DFT (PBEsol) gives Al2GaAs3 (space group R3) (using the Al2GaP3 cell parameters) a theoretical band-gap energy of 1.25 eV.